Within HSEsol, Zr2RuGe2 (space group P4/mbm) ([110] axis strained uniaxially by +0.5%) is found to have a mean atomic volume of 17.0 Å³ per atom.